Crystal & Case & Theory & Remark & Result \\
\hline
(111) rs-MgO/rs-ZnO SL & fully relaxed R$\bar{3}$m cell, repeat of 2 + 2 cation layers & r²SCAN+rVV10 & not checked against measurements & fraction of O character at the top of the valence band 0.73; fraction of Zn character at the top of the valence band 0.27; relative contribution of O orbitals to the CB edge 0.46; relative contribution of Zn orbitals to the CB edge 0.46; relative contribution of Mg orbitals to the CB edge 0.09 \\
anatase TiO2 with 1 In for Ti and 1 V for Ti in 16 formula units & lowest arrangement found, stress-free, space group P1 & r²SCAN+rVV10 & not checked against measurements & fraction of O character at the top of the valence band 0.96; relative contribution of V orbitals to the CB edge 0.75; relative contribution of O orbitals to the CB edge 0.15; relative contribution of Ti orbitals to the CB edge 0.10 \\
perovskite cell of 8 BaTiO$_{3}$ units with co-substitution of 1 Ba by Na and 1 Ti by Ta & single quasirandom supercell with Cm symmetry at zero stress & r²SCAN+rVV10 & not checked against measurements & fraction of O character at the top of the valence band 0.99; relative contribution of Ti orbitals to the CB edge 0.78; relative contribution of Ta orbitals to the CB edge 0.13; relative contribution of O orbitals to the CB edge 0.08 \\